DFT results

Q: What does HSE06+D3(BJ) give for AuNCO (Cmcm)?
A: The frequency of the lowest Γ-point optical mode (negative values denote imaginary frequencies) is 34.66 1/cm.

Q: What does DFT-r2SCAN give for MoNi2 (Cmcm, orthorhombic)?
A: The frequency of the lowest Γ-point optical mode (negative values denote imaginary frequencies) is 94.75 1/cm.

Q: What does DFT-PBEsol give for AlB4N5 (R3m, rhombohedral) (pressurized to 20 GPa)?
A: The frequency of the lowest Γ-point optical mode (negative values denote imaginary frequencies) is 166.1 1/cm, the average lattice thermal conductivity at 300 K is 278.9 W m⁻¹ K⁻¹, the lattice thermal conductivity perpendicular to the c axis at 300 K is 369.8 W m⁻¹ K⁻¹ and the isotopically pure lattice thermal conductivity κ_pure at 300 K, averaged over x, y and z is 347.8 W m⁻¹ K⁻¹.

Q: What does DFT-r2SCAN give for ordered Cs0.5Li0.5I (P4/nmm, tetragonal) (+1.5% uniaxial strain parallel to [001])?
A: The frequency of the lowest Γ-point optical mode (negative values denote imaginary frequencies) is 21.86 1/cm, the mean clamped-ion dielectric constant is 3.003, the zero-frequency electronic refractive index (directional average) is 1.733 and the optical anisotropy Δn (ne − no) is -0.039.

Q: What does DFT-PBEsol give for BeZnHg4Se4Te2 (Cm, monoclinic) (pressurized to 4 GPa)?
A: The frequency of the lowest Γ-point optical mode (negative values denote imaginary frequencies) is 15.80 1/cm.

Q: What does DFT-HSE06 give for Sc2ZrIn (P4/mmm, tetragonal) (+1% biaxial strain parallel to (001))?
A: The frequency of the lowest Γ-point optical mode (negative values denote imaginary frequencies) is 112.6 1/cm.

Task: estimate the DFT (LDA) result for fluorite-type platinum dialuminide (Fm-3m, cubic).
Answer: frequency of the lowest Γ-point optical mode (negative values denote imaginary frequencies) 243.4 1/cm

Q: What does DFT-PBEsol give for ordered Ge0.875Si0.125 (Cm, monoclinic) (applied [100]–[010] shear of +6.75%)?
A: The frequency of the lowest Γ-point optical mode (negative values denote imaginary frequencies) is 57.81 1/cm.

Q: What does DFT-PBEsol give for HfNbN2 (P63/mmc)?
A: The frequency of the lowest Γ-point optical mode (negative values denote imaginary frequencies) is 86.58 1/cm, the ρph(300 K) in the ab plane is 60.36 μΩ-cm, the 300 K lattice-scattering resistivity along c is 31.94 μΩ-cm, the electron-phonon coupling parameter is 1.299 and the electron mean free path λ (300 K) is 2.177 nm.

Task: estimate the DFT-r2SCAN result for strontium orthogermanate (Ama2, orthorhombic) ((010) in-plane biaxial strain of -3%, no out-of-plane cell relaxation).
Answer: frequency of the lowest Γ-point optical mode (negative values denote imaginary frequencies) 89.62 1/cm, mean clamped-ion dielectric constant 3.225 and zero-frequency electronic refractive index (directional average) 1.796

Task: estimate the DFT-PBEsol result for LaRh2GeP (I4mm, tetragonal).
Answer: frequency of the lowest Γ-point optical mode (negative values denote imaginary frequencies) 121.9 1/cm, ρph(300 K) in the ab plane 53.07 μΩ-cm, 300 K lattice-scattering resistivity along c 25.56 μΩ-cm, electron-phonon coupling parameter 0.522 and electron mean free path λ (300 K) 4.810 nm

Q: What does PET-MAD-S 1.6 (machine-learned potential) give for SrPtGe3 (I4mm) (+3.6% uniaxial strain along [001])?
A: The frequency of the lowest Γ-point optical mode (negative values denote imaginary frequencies) is 84.08 1/cm.

Task: estimate the PET-MAD-S 1.6 (machine-learned potential) result for ordered Mg0.5Cd0.5In2O4 (F-43m, cubic).
Answer: frequency of the lowest Γ-point optical mode (negative values denote imaginary frequencies) 82.32 1/cm, average lattice thermal conductivity at 300 K 12.27 W m⁻¹ K⁻¹ and isotopically pure lattice thermal conductivity κ_pure at 300 K, averaged over x, y and z 12.35 W m⁻¹ K⁻¹

Q: What does DFT-r2SCAN give for ordered Cd0.25Hg0.25Zn0.5Te (R3m, rhombohedral)?
A: The frequency of the lowest Γ-point optical mode (negative values denote imaginary frequencies) is 21.04 1/cm.

Task: estimate the DFT-r2SCAN result for CuSiBiS (R3m, rhombohedral).
Answer: frequency of the lowest Γ-point optical mode (negative values denote imaginary frequencies) 50.24 1/cm and lattice thermal conductivity perpendicular to the c axis at 300 K 10.19 W m⁻¹ K⁻¹

Task: estimate the MACE-MPA-0+D3(BJ) (machine-learned potential) result for CaSc2ZrO6 (R3).
Answer: frequency of the lowest Γ-point optical mode (negative values denote imaginary frequencies) 171.7 1/cm

Q: What does r2SCAN+rVV10 give for ordered TiMoSe2.5Te1.5 (P3m1, trigonal) (+2% biaxial strain parallel to (0001))?
A: The frequency of the lowest Γ-point optical mode (negative values denote imaginary frequencies) is 13.55 1/cm.

Q: What does DFT-PBEsol give for Mn4Co3Ni (P4/mmm)?
A: The frequency of the lowest Γ-point optical mode (negative values denote imaginary frequencies) is 111.9 1/cm.

Task: estimate the PET-OMat-S (machine-learned potential) result for WMoIrCo (Pmmm, orthorhombic) ((001) in-plane biaxial strain of +2.4%, no out-of-plane cell relaxation).
Answer: frequency of the lowest Γ-point optical mode (negative values denote imaginary frequencies) 102.7 1/cm

Task: estimate the DFT-HSE06 result for Ag2CuSbS4 (I-42m, tetragonal).
Answer: frequency of the lowest Γ-point optical mode (negative values denote imaginary frequencies) 44.09 1/cm

Q: What does DFT-r2SCAN give for ordered Sr0.5Ca0.5Se2 (P2/c, monoclinic)?
A: The frequency of the lowest Γ-point optical mode (negative values denote imaginary frequencies) is 27.24 1/cm.

Q: What does DFT-PBEsol give for cadmium stannate (Pbam, orthorhombic)?
A: The frequency of the lowest Γ-point optical mode (negative values denote imaginary frequencies) is 73.86 1/cm, the average lattice thermal conductivity at 300 K is 6.137 W m⁻¹ K⁻¹ and the isotopically pure lattice thermal conductivity κ_pure at 300 K, averaged over x, y and z is 6.194 W m⁻¹ K⁻¹.

Task: estimate the MACE-MPA-0 (machine-learned potential) result for YAu5As (P4/mmm).
Answer: frequency of the lowest Γ-point optical mode (negative values denote imaginary frequencies) 21.17 1/cm

Q: What does PET-OMat-S (machine-learned potential) give for ordered Sr0.5Ca0.5IrFeSi2 (C222, orthorhombic)?
A: The frequency of the lowest Γ-point optical mode (negative values denote imaginary frequencies) is 106.5 1/cm.